- rhombohedral Pt3RhSb8 (space group R-3), neutral V_{Sb} (next to 3 Pt and 1 Sb), 24-atom cell, chemical potentials of the pure elements: DFT-PBEsol energy of formation 2.90 eV
- HfNb2Si2 (space group P4/mbm), (100) surface, 13.6 Å film: HISS+SOC DOS within ~0.2 eV of EF 0.387 states/eV per atom
- Ta2FeB2 (space group P4/mbm), P substituting for B, 1 in 12: DFT-HSE06 DOS within ~0.4 eV of EF 0.214 states/eV per atom, spin polarization P close to the Fermi level -8.43 %, highest spin magnetic moment among all atomic sites 2.743 μ_B
- triclinic Sn2S3Te (space group P1), neutral V_{Te} (site 2 of 2), calculated in a cell of 24 atoms: HSE06+D3(BJ) DOS within ~0.4 eV of EF 0.096 states/eV per atom
- t-zirconium(IV) oxide, Mo_{Zr}, 1 of 8 replaced: DFT-HSE06 unit-cell edge length a 3.594 Å, lattice constant c 5.082 Å, mean dopant-site bond length (CN = 4) 1.978 Å, relative change in volume per atom -2.052 %
- trigonal Zn3Cd5Se8 (space group P3m1), neutral Zn_{i}, calculated in a cell of 48 atoms: HSEsol calculated largest energy gap near the Fermi level 0.723 eV, calculated HOMO-LUMO gap 0.646 eV
- BaSi2 (space group Pnma), Pd substituting for Si (site 3 of 3), 1 in 16: PET-OMat-S (machine-learned potential) substitution energy E_sub 0.52 eV
- monoclinic Cr4Nb3TaB8 (space group Cm): DFT-PBEsol DOS within ~0.4 eV of EF 0.536 states/eV per atom, mixing energy relative to NbCrB2 and TaCrB2 in the Amm2 structure -0.419 meV per atom
- monoclinic potassium metatantalate(1 1 0) surface (space group C2/c), d_slab = 7.8 Å: DFT-PBEsol E_surf 0.46 J/m^2
- Zr2O (space group P42/mnm): DFT-r2SCAN enthalpy of formation -1.94 eV/atom
- Sn3Cu2, thin (0001)-oriented layer, thickness: approx. 8 Å: DFT-PBEsol unit-cell edge length a 6.742 Å, nearest-neighbor distance averaged over all atoms 2.550 Å, geometric thickness (center to center of the outermost atoms) 7.201 Å
- rhombohedral VTa6C7 (space group R-3m): WC DOS within ~0.4 eV of EF 0.356 states/eV per atom
- trigonal tin sesquiselenide (space group P-3m1), ultrathin sheet, 2-layer-thick film: r2SCAN+D3(BJ) nearest-neighbor distance averaged over all atoms 2.773 Å, geometric thickness (center to center of the outermost atoms) 15.98 Å, mean spacing of neighbouring layers 9.450 Å
- monoclinic TaCaSr2O6 (space group C2/m): TPSS (remark: doubtful: it includes the strain energy of another functional's geometry) enthalpy of formation -2.82 eV/atom
- monoclinic TiNa2O3(0 0 1) surface (space group C2/c), d_slab = 10.0 Å: DFT-HSE06 calculated bandgap 4.76 eV
- rhombohedral zinc fluorotitanate(11-20) surface (space group R-3), d_slab = 13.3 Å: DFT-HSE06 electron affinity χ 6.15 eV
- Hf2SnGeO8 (space group Pm), Ta substituting for Sn, 1 in 4: r2SCAN+D3(BJ)-ATM net μ_spin per cell 0.926 μ_B, highest spin magnetic moment among all atomic sites 0.365 μ_B
- Ca5Pd4Au (space group P4/mmm): DFT-HSE06 calculated bandgap 0.00 eV
- ErCoIn5 (space group P4/mmm), Pd substituting for Co, 1 in 4: DFT-r2SCAN (remark: doubtful) DOS within ~0.4 eV of EF 0.637 states/eV per atom, spin polarization P close to the Fermi level -44.48 %, net μ_spin per cell 10.93 μ_B
- monoclinic GaFrS2(0 0 1) surface (space group C2/c), d_slab = 8.2 Å: DFT-r2SCAN electron affinity χ 2.43 eV
- Cs2TeCl4Br2 (space group I4/mmm), (100) surface, 7.5 Å film: DFT-HSE06 ionisation energy 6.82 eV
- rhombohedral GeBi2Te4 (space group R-3m), Ti_{Bi}, 1 of 8 replaced: DFT-HSE06 (remark: doubtful: it includes the strain energy of another functional's geometry) substitution energy E_sub -1.27 eV
- trigonal MoAcGeO6 (space group P312): DFT-r2SCAN DOS within ~0.4 eV of EF 0.150 states/eV per atom, spin polarization P close to the Fermi level 87.77 %, highest spin magnetic moment among all atomic sites 0.826 μ_B
- tetragonal HgCd2STe2 (space group I-4m2): DFT-r2SCAN unit-cell edge length a 4.502 Å, lattice constant c 18.83 Å, crystal density 6.202 g cm⁻³, nearest-neighbor distance averaged over all atoms 2.712 Å, mean bond length at the S site for 4-fold coordination 2.606 Å
- tetragonal ZnMg3O4 (space group P4/nmm), F_{O} (site 1 of 4), F doping level: 12.5%: DFT-r2SCAN unit-cell edge length a 3.025 Å, lattice constant c 17.30 Å, mean dopant-site bond length (CN = 6) 2.245 Å, relative change in volume per atom 5.175 %
- V2AlC MAX phase (space group P63/mmc), Se substituting for C, 1 in 8: DFT-HSE06 DOS within ~0.4 eV of EF 0.469 states/eV per atom
- monoclinic Sn3TiS7Se (space group Pm), ultrathin sheet, 2-layer-thick film: HSE06+D3 (remark: doubtful) ionisation energy 6.62 eV
- tetragonal NbTi4Ge3 (space group I4/mcm): DFT-r2SCAN volume per atom 16.1 Å³/atom
- trigonal Pt2Sn2TaSe10 (space group P-3m1), neutral Sn_{Pt}, 45-atom cell, chemical potentials of the pure elements: HSE06+D3(BJ) (remark: doubtful: it includes the strain energy of another functional's geometry) energy of formation -0.29 eV
- tetragonal Pd6NbSc (space group P4/mmm), Ni_{Pd} (next to 4 Nb and 8 Pd), 1 of 24 replaced: N12 substitution energy E_sub 0.30 eV
- cubic HfGe(0 0 1) surface (space group Fm-3m), d_slab = 16.1 Å: optB88-vdW DOS within ~0.2 eV of EF 0.193 states/eV per atom
- tetragonal ditantalum silicide (space group I4/mcm), Mn_{Si}, 1 of 8 replaced: vdW-DF (remark: doubtful: it includes the strain energy of another functional's geometry) substitution energy E_sub 0.44 eV